Simulation summary

When the reaction AlBr3* → Al vacancy + AlBr3(g) at a top Al atom (originally bonded to 2 O and 2 F) on amorphous Al2O3 with 7.2 F per nm² (1.11 nm² cell) is calculated with RPBE//r2SCAN+rVV10 (remark: not checked against measurements; a state may be metastable; one patch of a glass that a learned potential made; the surface is metastable, as it has a lower form), the energy required for desorption of the etch product is 0.42 eV.
When the reaction Sn(TMEDA)* + 4 F* → Sn vacancy + SnF4(TMEDA)(g) (TMEDA = tetramethylethylenediamine) at a top Sn atom (originally bonded to 6 F) on SnF4(001) (1.65 nm² cell) is calculated with rev-vdW-DF2//r2SCAN+rVV10 (remark: not checked against measurements), the energy required for desorption of the etch product is 3.06 eV.
When the reaction Hf(CH3COO)3* + F* → Hf vacancy + HfF(CH3COO)3(g) at a top Hf atom (originally bonded to 6 F) on HfF4(100) surface (periodic surface cell, 1.52 nm² in area) is calculated with RPBE//r2SCAN+rVV10 (remark: not checked against measurements), the energy required for desorption of the etch product is 0.82 eV.
When the reaction Zr(CF3COO)3* + F* → Zr vacancy + ZrF(CF3COO)3(g) at a top Zr atom (originally bonded to 6 F) on β-ZrF4(100) (1.54 nm² cell) is calculated with rev-vdW-DF2//r2SCAN+rVV10 (remark: not checked against measurements), the energy required for desorption of the etch product is 3.51 eV.
When the reaction Al(NMe2)2* + F* → Al vacancy + AlF(NMe2)2(g) at a top Al atom (originally bonded to 4 F and 2 O) on amorphous form of AlOF (rebuilt surface, 1.39 nm² simulation cell) is calculated with HSE06-D3(BJ)//r2SCAN+rVV10 (remark: not checked against measurements; one site of one small amorphous model), the energy required for desorption of the etch product is 5.67 eV.
We ran RPBE//r2SCAN+rVV10 on the reaction Ni(OH)* + Cl* → Ni vacancy + NiCl(OH)(g) at a top Ni atom (originally bonded to 5 Cl) on NiCl2(10-14) (1.44 nm² cell) (remark: not checked against measurements) and found that its energy required for desorption of the etch product is 1.76 eV.
We ran RPBE//r2SCAN+rVV10 on the reaction HfCl* + 3 F* → Hf vacancy + HfF3Cl(g) at a top Hf atom (originally bonded to already come out onto the surface, 6.3 Å from its site, and has 6 F) on fluorinated monoclinic HfO2(-111) surface at a F coverage of 18.3 nm⁻² (rebuilt surface, 1.31 nm² simulation cell) (remark: not checked against measurements; the surface has many rebuilt forms, and lower ones may exist; the surface is metastable, as it has a lower form) and found that its energy required for desorption of the etch product is 0.94 eV.
When the reaction Ga(CO)2* + 3 F* → Ga vacancy + GaF3(CO)2(g) at a top Ga atom (originally bonded to 3 F and 2 O) on F-terminated β-Ga2O3(010) (11.6 F/nm²) (periodic surface cell, 1.37 nm² in area) is calculated with HSE06-D3(BJ)//r2SCAN+rVV10 (remark: not checked against measurements; a state may be metastable; the surface is metastable, as it has a lower form), the energy required for desorption of the etch product is 3.93 eV.